Calculated properties

Zn2GaAl3O8 in Cm
functional: PBEsol
remark: doubtful: it includes the strain energy of another functional's geometry
formation enthalpy: -2.3 eV per atom

AgSbV2O6 in R3
functional: optB88-vdW
formation enthalpy: -2.0 eV per atom

Pb2HfSnO6 in Fm-3m
functional: LDA
remark: doubtful: it includes the strain energy of another functional's geometry
formation enthalpy: -2.4 eV per atom

Sc4In3N7 in R3m
functional: vdW-DF
formation enthalpy: -1.2 eV per atom

BST50 (BaSrTi2O6) in P4/mmm
functional: PBE
remark: doubtful: it includes the strain energy of another functional's geometry
formation enthalpy: -3.1 eV per atom

Mo3SnS8 in Pmm2
functional: PBEsol
remark: doubtful: it includes the strain energy of another functional's geometry
formation enthalpy: -0.6 eV per atom

Ru2FeSn in Fm-3m
functional: MACE-MPA-0 (machine-learned potential)
formation enthalpy: 0.0 eV per atom

Al2NP in P3m1
functional: PET-MAD-S 1.6 (machine-learned potential)
formation enthalpy: -0.8 eV per atom

Ca2RuNbO6 in P4/mmm
functional: PW91
remark: doubtful: it includes the strain energy of another functional's geometry
formation enthalpy: -2.4 eV per atom

Cd2Hg2Se3Te in Pm
functional: MACE-MPA-0 (machine-learned potential)
formation enthalpy: -0.4 eV per atom

CoNiSi2 in P4mm
functional: PET-OMat-S (machine-learned potential)
formation enthalpy: -0.5 eV per atom

AsSbSe2Te in R3m
functional: MACE-MPA-0+D3(BJ) (machine-learned potential)
formation enthalpy: -0.1 eV per atom

Ta2S5 in Pmm2
functional: SevenNet-0 (machine-learned potential)
formation enthalpy: -0.7 eV per atom

Hf2Se3Te in P-3m1, P-3m1 order with 25% unlike pairs
functional: rev-vdW-DF2
remark: doubtful: it includes the strain energy of another functional's geometry
formation enthalpy: -1.3 eV per atom

RbTlBi2O4 in C2
functional: SevenNet-0+D3(BJ) (machine-learned potential)
formation enthalpy: -1.2 eV per atom

CaLaAlO4 in I4mm
functional: PBEsol
formation enthalpy: -3.3 eV per atom

CoCu in Cmmm
functional: LDA
formation enthalpy: 0.2 eV per atom

Cu2HgSnS4 in Pmn2_1
functional: PBE
formation enthalpy: -0.3 eV per atom

Pt3Zn3TlSn in Amm2
functional: PBEsol
remark: doubtful: it includes the strain energy of another functional's geometry
formation enthalpy: -0.2 eV per atom

ScPb2NbO6 in Pmm2
functional: r2SCAN
formation enthalpy: -2.6 eV per atom

infinite-layer CaCuO2
functional: PBE
formation enthalpy: -1.7 eV per atom

LiCuBi2S6 in R3
functional: r2SCAN
remark: doubtful: it includes the strain energy of another functional's geometry
formation enthalpy: -0.2 eV per atom

ordered GaP0.5Sb0.5 in Pmm2
functional: r2SCAN
formation enthalpy: -0.3 eV per atom

Sr2TiZrS6 in P4/mmm
functional: MACE-MPA-0 (machine-learned potential)
formation enthalpy: -1.6 eV per atom

BaSrHf2O6 in Amm2
functional: PBEsol
formation enthalpy: -3.3 eV per atom

Y2Ga5N7 in R-3m
functional: PET-MAD-S 1.6 (machine-learned potential)
formation enthalpy: -0.6 eV per atom

IrPdGe in P4/nmm
functional: PBEsol
formation enthalpy: -0.3 eV per atom

ScAg3C in Pm-3m
functional: PBEsol
formation enthalpy: 0.6 eV per atom

IrPdSi2 in Pmm2
functional: r2SCAN
formation enthalpy: -0.5 eV per atom

CaSrF4 in R-3m
functional: PW91
formation enthalpy: -3.9 eV per atom

La2BiO2 in I4/mmm
functional: SevenNet-l3i5 (machine-learned potential)
formation enthalpy: -2.7 eV per atom

HgZn3S3Se in P3m1
functional: WC
formation enthalpy: -0.6 eV per atom